DFT results

Calculations on NiAuCuIn (space group P42/mmc) with MACE-MPA-0 (machine-learned potential) yield a shear modulus (Hill average) of 28.01 GPa, a Young's modulus (Hill average) of 78.45 GPa, an elastic constant C11 of 191.6 GPa, an elastic constant C12 of 73.88 GPa, an elastic constant C13 of 129.2 GPa and an elastic constant C33 of 135.2 GPa.
Calculations on intermetallic CaRu2Ni3 (space group No. 191) with SevenNet-0 (machine-learned potential) yield a shear modulus (Hill average) of 44.84 GPa, a Young's modulus (Hill average) of 120.8 GPa, an elastic constant C11 of 172.5 GPa, an elastic constant C12 of 109.3 GPa, an elastic constant C13 of 95.58 GPa and an elastic constant C33 of 246.2 GPa.
Calculations on Nb6TeS (space group No. 200) (periodic 1/1 multilayer) with PET-OMAD-S (machine-learned potential) yield a shear modulus (Hill average) of 71.02 GPa, a Young's modulus (Hill average) of 186.6 GPa, a highest zone-centre vibration of the computed cell of 259.0 cm⁻¹, a Poisson's ratio (Hill average) of 0.314, a longitudinal speed of sound in a polycrystal of 5.457 km/s and a transverse speed of sound in a polycrystal of 2.844 km/s.
Calculations on HfZrCSe (space group No. 187) with PET-OMAD-S (machine-learned potential) yield a shear modulus (Hill average) of 106.1 GPa, a Young's modulus (Hill average) of 259.4 GPa, an elastic constant C11 of 267.8 GPa, an elastic constant C12 of 83.95 GPa, an elastic constant C13 of 99.96 GPa and an elastic constant C33 of 300.8 GPa.